Simulation summary

- Hf5TaAg2 [P-4m2], -1.2% uniaxial strain along [001]: DFT-HSE06 calculated band gap 0.0 eV